At the r2SCAN level, KNaThIn2Pb3 (Pmm2) shows a net magnetic moment μ of 0.00 μ_B/atom.

According to r2SCAN, Mo₃OsPt₂ (P4/mmm, #123) has a net magnetic moment μ of 0.00 μ_B/atom.

At the r2SCAN level, Ag15Cu8Cd(PO4)8 (P1) shows a net magnetic moment μ of 0.00 μ_B/atom.

At the HSEsol level, Li₆SrCa₃P₂N₈ (P2₁/c, #14) shows a net magnetic moment μ of 0.00 μ_B/atom.

According to r2SCAN, Hg₄Sc₃Hf₆N₈ (P3̄m1, #164) has a net magnetic moment μ of 0.00 μ_B/atom.

At the PBEsol level, BaLa9Al2N8 (P4mm) shows a net magnetic moment μ of 0.00 μ_B/atom.

According to r2SCAN, Li₇TaO₆ (R3, #146) has a net magnetic moment μ of 0.00 μ_B/atom.

At the r2SCAN level, WReOs₂ (Cmcm, #63) shows a net magnetic moment μ of 0.00 μ_B/atom.

According to r2SCAN, Y₃BiO₃ (C2/m, #12) has a net magnetic moment μ of 0.00 μ_B/atom.

According to r²SCAN+rVV10, CsKZnBe₂Te₄ (C2/m, #12) has a net magnetic moment μ of 0.00 μ_B/atom.

According to r2SCAN, HfTa₂C₃ (P6₃/mcm, #193) has a net magnetic moment μ of 0.00 μ_B/atom.

At the HSE06 level, Ca₈Gd₁₅AuO₃₂ (C2/m, #12) (remark: the magnetic order is undecided) shows a net magnetic moment μ of 0.12 μ_B/atom.

At the r²SCAN+rVV10 level, KTi₆Nb₃Pb₃Sn₂ (I4mm, #107) (remark: the magnetic order is undecided) shows a net magnetic moment μ of 0.09 μ_B/atom.

At the r2SCAN level, ZnAl2As2Te (Pmn21) shows a net magnetic moment μ of 0.00 μ_B/atom.

At the r²SCAN+rVV10 level, TiSe₅ (Cmcm, #63) shows a net magnetic moment μ of 0.00 μ_B/atom.

At the r2SCAN level, YZn₂ (Imma, #74) shows a net magnetic moment μ of 0.00 μ_B/atom.